compound & case & functional & remark & absorption energy (C referenced to gas-phase CH$_4$ − 2 H$_2$, negative = exothermic) [eV] \\
\hline
δ-Ni$_2$Si(100), Ni termination, with C in a subsurface interstitial site & axes b < a < c, 1.9 C atoms/nm², most stable site up to 2.15 Å deep & r2SCAN+rVV10 on rescaled rev-vdW-DF2 geometries & the same calculation in rev-vdW-DF2 missed its lab check on pure metals; the clean slab may be magnetic & 3.08 \\